Calculated properties

We ran DFT-LDA on C7H9NO2S (space group P1, triclinic) (under 2 GPa) and found that its theoretical Eg^dir is 3.809 eV. When U3O8 (space group Cmmm, orthorhombic) (+0.75% biaxial strain parallel to (010)) is calculated with CHGNet 0.3.0 (machine-learned potential), the energy relative to the unstrained structure is 1.388 meV atom⁻¹ and the direction-averaged in-plane stress σip (positive for tension) is 1.824 GPa.